First-principles data

Task: estimate the HSE06 result for the (110) surface plane of Ni2AgAl3 (P4/mmm, No. 123) (slab thickness = 8.1 Å) (remark: doubtful: it includes the strain energy of another functional's geometry).
Answer: E_surf 1.45 J/m²

Task: estimate the SCAN result for LaFeAl11 (P-1, No. 2).
Answer: density of states within about 0.4 eV of the Fermi energy 0.439 states/eV per atom